Calculations on YHf in C2/m with PET-OMat-S (machine-learned potential) yield a ΔH_mix from the P63/mmc end members Y and Hf of 139.4 meV per atom.